| Compound | Symmetry | Theory | Formation energy [eV/atom] |
|---|---|---|---|
| IrCs2O2F4 | #12 | r2SCAN | -2.0 |
| CsK2Al3F12 | R-3m | r2SCAN | -3.6 |
| HfAu4In | C2/m | r2SCAN | -0.4 |
| PtRhBa6 | #38 | r2SCAN+rVV10 | -0.3 |